DFT results

Q: What does PBEsol give for tetragonal Sc2FeGa4Sn2 (I4/mmm, no. 139) ((001) plane strained biaxially by +0.75%)?
A: The energy relative to the unstrained cell is 1.028 meV/atom and the mean in-plane stress, positive in tension is 1.266 GPa.

Task: estimate the SevenNet-l3i5 (machine-learned potential) result for tetragonal CuSnSb2 (I-42d, no. 122) ((001) plane strained biaxially by -0.75%).
Answer: energy relative to the unstrained cell 0.393 meV/atom and mean in-plane stress, positive in tension -0.285 GPa

Q: What does rev-vdW-DF2 give for Pb2ZnO2Cl2 (C2/m) (+1.5% biaxial strain in the (001) plane)?
A: The energy relative to the unstrained cell is 2.485 meV/atom and the mean in-plane stress, positive in tension is 1.402 GPa.

Q: What does r2SCAN give for tetragonal BaCu2O2 (I4_1/amd, no. 141) (+1% axial strain in the [001] direction)?
A: The energy relative to the unstrained cell is 0.470 meV/atom and the uniaxial stress, positive in tension is 0.935 GPa.

Task: estimate the MACE-MPA-0 (machine-learned potential) result for rock-salt TaC (Fm-3m) (+0.8% biaxial strain in the (001) plane).
Answer: energy relative to the unstrained cell 3.602 meV/atom and mean in-plane stress, positive in tension 6.350 GPa

Task: estimate the PBEsol+U result for orthorhombic Cs2UO4 (Cmmm, no. 65) (+1% axial strain in the [100] direction).
Answer: energy relative to the unstrained cell 0.147 meV/atom and uniaxial stress, positive in tension 0.184 GPa

Q: What does r2SCAN give for tetragonal Mn3P (I-4, no. 82) (under uniaxial strain of +1.6% in the [001] direction, other dimensions fixed) (remark: doubtful)?
A: The energy relative to the unstrained cell is 2.256 meV/atom and the uniaxial stress, positive in tension is 3.439 GPa.

Q: What does MACE-MPA-0 (machine-learned potential) give for hexagonal Nb4ZnC2As (P-6m2, no. 187) (under biaxial strain of +1.5% in the (0001) plane, other dimensions fixed)?
A: The energy relative to the unstrained cell is 7.780 meV/atom and the mean in-plane stress, positive in tension is 5.436 GPa.